According to r2SCAN meta-GGA, tetragonal LuUO4 (P4/mmm, No. 123) has a ρ of 10.72 g/cm^3, a cohesive energy per atom of 7.26 eV/atom and a DOS at the Fermi level of 0.16 per eV per atom.

According to GGA-PBEsol, orthorhombic YCdSn (Pnma, No. 62) has a ρ of 7.29 g/cm^3 and a DOS at the Fermi level of 0.62 per eV per atom.

At the RPBE level, the (010) face of orthorhombic GdPd (Cmcm, No. 63) (remark: on (010), nearest to Pd) shows a RPBE energy of N2 fragments coadsorbed on neighboring sites of -0.74 eV.

According to r2SCAN meta-GGA, tetragonal TlCu4Se3 (P4/mmm, No. 123) has a magnetic moment of 0.0 μB/atom.

According to VASP (PBEsol), beryllium-doped GaAs with a dopant concentration of 10^19.6 cm⁻³, annealed at 725 °C after growth at 900 °C, an anion share of 0.62 and a hydrogen partial pressure of 10^−1 bar (remark: in holes, at the solubility limit) has a log10 doping limit (cm⁻³) of 20.86.

At the r2SCAN meta-GGA level, trigonal LiThCu2P2 (P-3m1, No. 164) shows an atomic volume of 16 Å³/atom.

According to r2SCAN meta-GGA, tetragonal Ac2MgThO6 (P4/mmm, No. 123) has an atomic volume of 16 Å³/atom.

According to r2SCAN+rVV10, orthorhombic InAlS3 (Cmc2_1, No. 36) has a formation energy from the elements of -1.0 eV/atom.